First-principles data

Hf-site Ga near the a-HfO$_{2}$/a-InGa$_{3}$Zn$_{2}$O$_{8}$ interface, site in the amorphous HfO$_{2}$ film, 1.7 Å off interface 1, CN = 5 (O) by TASK (remark: one site in one model; one charge is only metastable; the glass itself may hold the carrier; the same calculation in HSE06 missed its lab check) -> 0/-1 trap level above the valence band edge of amorphous InGa$_{3}$Zn$_{2}$O$_{8}$ 0.32 eV